Calculated properties

Q: What does HSE give for CoNbSi [F-43m] (under uniaxial strain of +1.5% in the [111] direction)?
A: The calculated smallest direct gap is 1.832 eV.

Q: What does evGW@r2SCAN give for ordered Sc0.75In0.25N [Pm-3m] (at 1.5 GPa)?
A: The calculated smallest direct gap is 1.570 eV.

Q: What does GGA-PBEsol give for ordered Sn0.5Si0.5O2 [Cmmm] ((010)-plane biaxial strain: +3%, cell clamped out of plane)?
A: The calculated smallest direct gap is 1.334 eV.

Task: estimate the DD-RSH-CAM result for magnesium aluminum oxide [R3m].
Answer: calculated smallest direct gap 8.738 eV

Q: What does TM give for Pb4MgTeSe4 [I4/m] (on the lattice of Pb4CdTeSe4)?
A: The calculated smallest direct gap is 1.141 eV.

Task: estimate the DD-RSH-CAM result for LuNOZn [Pmma].
Answer: calculated smallest direct gap 2.904 eV

Task: estimate the HSE result for AuLiO2 [C2/m].
Answer: calculated smallest direct gap 3.384 eV and median optical transition energy 7.565 eV

Q: What does HSE give for ordered In0.5Al0.5Sb [R3m] ((0001) biaxial strain, ε = +1.5%)?
A: The calculated smallest direct gap is 0.965 eV.

Task: estimate the DD-r2SCANH+SOC result for ordered Al0.5In1.5SSe2 [Cm] (lattice fixed to that of AlGa3S2Se4).
Answer: calculated smallest direct gap 2.793 eV

Q: What does HSE give for ordered Cd0.8Hg0.2S0.2Se0.8 [R3m]?
A: The calculated smallest direct gap is 0.952 eV.

Q: What does DSH give for ordered Sc0.25In0.25Al0.5N [P-4m2] ((100) biaxial strain, ε = -2.4%)?
A: The calculated smallest direct gap is 3.553 eV.

Task: estimate the HSEsol result for hexagonal magnesium boron nitride ((10-10)-plane biaxial strain: +1.6%, cell clamped out of plane).
Answer: calculated smallest direct gap 2.429 eV

Q: What does HSE give for ordered Cd0.5Mg0.5S0.5Se0.5 [P3m1]?
A: The calculated smallest direct gap is 2.251 eV.

Q: What does LAK give for Cl3Sn [C2/m] (at 4 GPa) (remark: doubtful: the cells may differ in a second way, such as a distortion that only some of them made, so their differences needn't come from the stated change)?
A: The calculated smallest direct gap is 2.599 eV.

Q: What does r²SCAN give for AlBiO3 [Cm] (lattice fixed to that of BiGaO3)?
A: The calculated smallest direct gap is 3.365 eV.

Task: estimate the LDA result for half-Heusler lithium zinc arsenide [F-43m] (under uniaxial strain of -2% in the [110] direction).
Answer: calculated smallest direct gap 0.496 eV
In experiments on unstrained LiZnAs (F-43m), the band gap is 1.51 eV.